antipolar Pbca phase of HfO₂ with Bi substituted on 12.5% of the cation sites and 3.12% of the O sites vacant for charge compensation, zero external stress, random alloy modelled by one Hf₂₈Bi₄O₆₂ SQS by r2SCAN+rVV10 => average volume per cation 34.07 Å3
gas-phase reaction P(tBu)3 → PH(tBu)2 + Me2C=CH2 by ωB97M-V//PBE0-D3(BJ) (remark: not checked against measurements) => enthalpy of activation at 298 K (one step) 287.1 kJ/mol, one-step free-energy barrier, ΔG‡, at T = 298 K and p = 1 bar 282 kJ/mol, one-step free-energy barrier, ΔG‡, at T = 500 K and p = 1 bar 278 kJ/mol, one-step free-energy barrier, ΔG‡, at T = 700 K and p = 1 bar 275 kJ/mol